crystal  symmetry  system  functional  remark  result
Pt$_2$Pd$_5$ intermetallic  C2/m  (001) surface plane, 12.2 Å thick film  r2SCAN meta-GGA  -  electronic density of states near the Fermi level (within about 0.2 eV) 1.810 states/eV per atom
NbW$_2$Mo$_3$ intermetallic  Cmmm  (010) surface plane, 19.0 Å thick film  DFT (PBEsol)  -  electronic density of states near the Fermi level (within about 0.2 eV) 0.816 states/eV per atom
Fe$_2$SrNAs(100) surface  Cmcm  5.8 Å thick film  HSE06 hybrid DFT  -  electronic density of states near the Fermi level (within about 0.2 eV) 0.211 states/eV per atom; spin polarization near the Fermi level 63.50 %; maximum local spin moment 2.797 μ_B
Nb4Ru5Zn  P4/mmm  -  HSE06 hybrid DFT  -  electronic density of states near the Fermi level (within about 0.2 eV) 0.632 states/eV per atom
V$_8$Sn intermetallic  I4/mmm  -  DFT (PBEsol)  -  electronic density of states near the Fermi level (within about 0.2 eV) 1.194 states/eV per atom; Voigt–Reuss–Hill shear modulus 66.64 GPa; isotropic Young's modulus in the Voigt–Reuss–Hill (VRH) scheme 177.9 GPa; elastic constant C$_{11}$ 245.6 GPa; elastic constant C$_{12}$ 156.3 GPa; elastic constant C$_{13}$ 129.2 GPa
LaCrAs$_2$ (lanthanum chromium arsenide)  R$\bar{3}$m  (11$\bar{2}$0) surface plane, 4.0 Å thick film  HSEsol  -  electronic density of states near the Fermi level (within about 0.2 eV) 0.216 states/eV per atom; spin polarization near the Fermi level 97.55 %; maximum local spin moment 3.397 μ_B
MgIrGe (magnesium iridium germanide)  P4/nmm  -  HSE06 hybrid DFT  -  electronic density of states near the Fermi level (within about 0.2 eV) 0.347 states/eV per atom
In5P4As  R-3m  (11-20) surface, 7.7 Å film  HISS  doubtful  electronic density of states near the Fermi level (within about 0.2 eV) 0.202 states/eV per atom
Au8Al  I4/mmm  (101) surface, 3.6 Å film  HSEsol  doubtful  electronic density of states near the Fermi level (within about 0.2 eV) 0.362 states/eV per atom
YNiIn2  Cmcm  (001) surface, 14.5 Å film  mBEEF  -  electronic density of states near the Fermi level (within about 0.2 eV) 0.683 states/eV per atom
Co$_2$Sb$_3$ (cobalt antimonide)  R$\bar{3}$c  (10$\bar{1}$1) surface plane, 7.9 Å thick film  DFT-LDA  -  electronic density of states near the Fermi level (within about 0.2 eV) 0.938 states/eV per atom
Nb$_2$WMo$_8$ intermetallic  C2/m  (100) surface plane, 7.8 Å thick film  DFT (PBEsol)  -  electronic density of states near the Fermi level (within about 0.2 eV) 0.979 states/eV per atom
MgZnGa intermetallic  C2/m  (010) surface plane, 8.5 Å thick film  DFT-LDA  doubtful  electronic density of states near the Fermi level (within about 0.2 eV) 0.431 states/eV per atom
HfZrSn intermetallic  Pnma  (100) surface plane, 11.7 Å thick film  r2SCAN meta-GGA  -  electronic density of states near the Fermi level (within about 0.2 eV) 1.033 states/eV per atom
MnPt2Sn4  R-3m  -  DFT-LDA  -  electronic density of states near the Fermi level (within about 0.2 eV) 0.386 states/eV per atom; spin polarization near the Fermi level -12.52 %; maximum local spin moment 3.705 μ_B
Fe$_2$Pt$_2$PdNi intermetallic  Cm  -  HSE06 hybrid DFT  -  electronic density of states near the Fermi level (within about 0.2 eV) 0.270 states/eV per atom; spin polarization near the Fermi level -32.09 %; maximum local spin moment 3.639 μ_B
W$_3$GaAl$_3$Ge$_2$ (tungsten gallium aluminum germanide)  C2  (001) surface plane, 6.7 Å thick film  r2SCAN meta-GGA  -  electronic density of states near the Fermi level (within about 0.2 eV) 0.559 states/eV per atom
Sc2CS  P63/mmc  -  r2SCAN+rVV10  -  electronic density of states near the Fermi level (within about 0.2 eV) 0.029 states/eV per atom
Ta10W  C2/m  (001) surface, 6.2 Å film  DFT (PBEsol)  -  electronic density of states near the Fermi level (within about 0.2 eV) 1.137 states/eV per atom
Mg$_3$Ir$_2$Ag intermetallic  P4/mmm  (110) surface plane, 6.7 Å thick film  r2SCAN+rVV10  -  electronic density of states near the Fermi level (within about 0.2 eV) 0.680 states/eV per atom
Ta$_3$Mo intermetallic  C2/m  (100) surface plane, 13.8 Å thick film  r2SCAN+SOC  -  electronic density of states near the Fermi level (within about 0.2 eV) 1.090 states/eV per atom
Ca$_2$LaAu$_2$ intermetallic  -  (101)-oriented film, thickness t ≈ 8 Å (ordered-cell indices), Ba substitution at the outermost Ca sites  r2SCAN meta-GGA  -  electronic density of states near the Fermi level (within about 0.2 eV) 0.856 states/eV per atom
Mg$_4$ZnSn$_3$ intermetallic  P4/mmm  -  DFT (PBEsol)  -  electronic density of states near the Fermi level (within about 0.2 eV) 0.409 states/eV per atom
Ru2CuAl3  Cmmm  (010) surface, 18.7 Å film  vdW-DF-cx  -  electronic density of states near the Fermi level (within about 0.2 eV) 0.355 states/eV per atom
Sc$_2$Fe$_2$CSn$_2$(010) surface  C2/m  6.7 Å thick film  r2SCAN+rVV10  -  electronic density of states near the Fermi level (within about 0.2 eV) 0.544 states/eV per atom; spin polarization near the Fermi level -20.01 %; maximum local spin moment 2.521 μ_B
In$_3$Sn intermetallic  Pm$\bar{3}$m  (111) surface plane, 13.6 Å thick film  HSE06 hybrid DFT  doubtful  electronic density of states near the Fermi level (within about 0.2 eV) 0.496 states/eV per atom
ordered PdIn$_{0.5}$Ga$_{0.5}$(11$\bar{2}$0) surface  P6$_3$/mmc  8.3 Å thick film  DFT (PBEsol)  -  electronic density of states near the Fermi level (within about 0.2 eV) 0.424 states/eV per atom
ScPdAu4  -  (010) film, about 9 Å thick (on the ordered crystal's own axes), with Ag for the outermost Au  DFT (PBEsol)  -  electronic density of states near the Fermi level (within about 0.2 eV) 0.509 states/eV per atom
Mg$_2$Au$_2$Ag$_3$ intermetallic  C2/m  -  DFT-LDA  -  electronic density of states near the Fermi level (within about 0.2 eV) 0.260 states/eV per atom
BaMg$_2$Ag$_2$Ga$_2$ intermetallic  R$\bar{3}$m  -  r2SCAN meta-GGA  -  electronic density of states near the Fermi level (within about 0.2 eV) 0.524 states/eV per atom
ZnIn$_8$ intermetallic  -  (100)-oriented film, thickness ≈ 10 Å, indexed as {110} in the underlying cubic cell, Al substituted for the outermost In  r2SCAN meta-GGA  -  electronic density of states near the Fermi level (within about 0.2 eV) 0.456 states/eV per atom
Ti4AuGaC2  P-6m2  (11-20) surface, 4.6 Å film  DFT (PBEsol)  -  electronic density of states near the Fermi level (within about 0.2 eV) 0.783 states/eV per atom